{"compound": "perovskite BaTiO3/BaSnO3 (001) superlattice", "system": "3 and 1 cation planes in turn, stress-free, space group Amm2, pseudocubic axes a ≤ b, single domain at 0 K and fixed strain", "method": "DFT-PBEsol", "remark": "the same calculation in r2SCAN+rVV10 missed its lab check; the cell is polar, so this may be a frozen ferroelectric's response", "smallest principal component of the static permittivity tensor": 23.7, "middle eigenvalue of ε_static": 34.8, "largest principal component of the total (electronic + ionic) static dielectric tensor": 53.7}
{"compound": "TiO2 in the rutile structure with Y on 1 of the Ti sites and Li on 1 of the interstitial sites in 16 formula units", "system": "lowest-energy configuration found, relaxed to zero stress, space group P1, ideal rutile axes with a ≤ b, single domain at 0 K and constant strain", "method": "DFT-PBEsol", "remark": "the same calculation in r2SCAN+rVV10 missed its lab check; the rutile cell can't hold a distortion that may lower it; undoped rutile TiO2 comes out much too soft", "smallest principal component of the static permittivity tensor": 114, "middle eigenvalue of ε_static": 118, "largest principal component of the total (electronic + ionic) static dielectric tensor": 271}
{"compound": "Na/Nb co-doped BaTiO3 perovskite (2 Na replacing Ba and 2 Nb replacing Ti per 8 f.u.)", "system": "single SQS supercell, relaxed to zero stress, Cm symmetry, pseudocubic lattice with a ≤ b ≤ c, monodomain at 0 K, strain clamped", "method": "r2SCAN+rVV10 with PBEsol's Born charges and ε∞", "remark": "this method missed its lab check; the cell is polar, so this may be a frozen ferroelectric's response; its force constants are noisier than usual", "smallest principal component of the static permittivity tensor": 43.4, "middle eigenvalue of ε_static": 105, "largest principal component of the total (electronic + ionic) static dielectric tensor": 142}
{"compound": "perovskite BaZrO3 supercell of 8 formula units with 1 Ba vacancy and 1 O vacancy", "system": "lowest-energy configuration found, zero stress, Amm2, pseudocubic axes a ≤ b ≤ c, single domain at 0 K, clamped strain", "method": "DFT (LDA)", "remark": "the same calculation in r2SCAN+rVV10 missed its lab check", "smallest principal component of the static permittivity tensor": 34.9, "middle eigenvalue of ε_static": 36.0, "largest principal component of the total (electronic + ionic) static dielectric tensor": 37.8}